According to HSEsol, the yttrium platinum silicide Y2PtSi3 in P6/mmm, hexagonal has an electronic DOS in a window of about ±0.4 eV centered on the Fermi energy of 0.275 states/eV per atom.

According to r2SCAN, intermetallic LaPd2Ga in R-3m, rhombohedral has an electronic DOS in a window of about ±0.4 eV centered on the Fermi energy of 0.530 states/eV per atom.

At the PBEsol level, CaAlAsO in P63mc, hexagonal shows an elastic tensor component C13 of 40.92 GPa, an elastic tensor component C33 of 108.5 GPa, an elastic tensor component C44 of 41.50 GPa, a Poisson's ratio from the Hill-averaged bulk and shear moduli of 0.250, a longitudinal sound speed in the polycrystalline material of 5.997 km/s and an isotropic aggregate VS of 3.461 km/s.

At the PBEsol level, a neutral Pd-on-Zn antisite defect (next to 1 Pd, 9 Zn and 2 Zr) in intermetallic ZrPdZn11 in P-1, triclinic (26-atom cell, from the pure elements) shows an E_f of -0.69 eV.

At the HSE06 level, C40 TiSi2 (11-20) in P6222, hexagonal (3.9 Å film) shows a work function Φ of 3.72 eV. In the lab, TiSi2 (Fddd) shows a work function of 3.95 eV.

At the r2SCAN level, a Hg substitutional on Al (site 4 of 6) in intermetallic IrPtNi4Al6 in P1, triclinic (1 in 18) shows a lattice constant a of 2.921 angstrom, a unit-cell parameter b of 6.551 angstrom, a unit-cell edge length c of 8.352 angstrom, a mean distance between the dopant and its 13 nearest neighbours of 2.777 angstrom and a change in average atomic volume of 1.732 %.

At the optB88-vdW level, MgY3Ir2RhZn2 (010) in Amm2, orthorhombic (18.5 Å film) shows an electronic DOS in a window of about ±0.2 eV centered on the Fermi energy of 0.447 states/eV per atom.

At the PBEsol level, Al substituting for Cu in Cu6MnO8 in I4/mmm (1 in 12) (remark: doubtful: the result may have an error that comes from the set-up or the analysis) shows a max. atomic spin moment ms of 3.361 μ_B.

At the HSE06 level, SrZn2O3 in Immm shows a calculated largest spacing between adjacent energy levels near the Fermi level of 2.977 eV and a calculated HOMO-LUMO gap of 2.977 eV.

According to LDA, a neutral Sn interstitial in TiSnPt2S8 in P3m1 (36-atom cell) (remark: doubtful: the moment doesn't fit the electron count, so bands are partly filled on this k-mesh) has a net spin magnetization integrated over the cell of 1.058 μ_B and a max. atomic spin moment ms of 0.262 μ_B.

According to SevenNet-l3i5+D3(BJ) (machine-learned potential), the (110) surface of MgScZrIr in F-43m (18.8 Å film) (remark: doubtful: the cells may differ in a second way, such as a distortion that only some of them made, so their differences needn't come from the stated change) has a surface energy per unit area of 0.91 J/m².

According to HSE06, a sheet of Zr12PS19Te4 has a calculated largest spacing between adjacent energy levels near the Fermi level of 1.357 eV and a calculated HOMO-LUMO gap of 0.000 eV.